Calculated properties

Within r²SCAN, CuPd₂La₂ [C2/m, #12] is found to have a width of hyperbolic range of 0.00 eV and a mean interband ε2 from 800 to 2500 nm of 37.